Computed values

| Compound | Symmetry | Method | Shear modulus [GPa] | Young's modulus [GPa] |
|---|---|---|---|---|
| Ga2IrO6 | P42/mnm | DFT-r2SCAN | 97 | 256 |